DFT results

ωB97M-V//r2SCAN+rVV10 run on a-SiO₂, 1.4 free OH per square nanometre, reaction Si* + 2 BBr3(g) → [2 B in Si's place, with 2 Br adsorbed]* + SiBr4(g) at a top Si atom (originally bonded to 4 O), 1.45 nm² surface cell (remark: not checked against measurements; a state may be metastable; another Si also takes a fifth neighbour, which the equation doesn't show; one patch of a glass that a learned potential made; the site is in a strained three-membered ring; the surface is metastable, as it has a lower form) finished: conversion-step reaction energy (negative = exothermic) = -3.51 eV
RPBE//r2SCAN+rVV10 run on bare CoO(100), reaction Co* + ZrCl4(g) → [1 Zr in Co's place, with 2 Cl adsorbed]* + CoCl2(g) at a top Co atom (originally bonded to 5 O), 1.42 nm² cell (remark: not checked against measurements) finished: conversion-step reaction energy (negative = exothermic) = -1.00 eV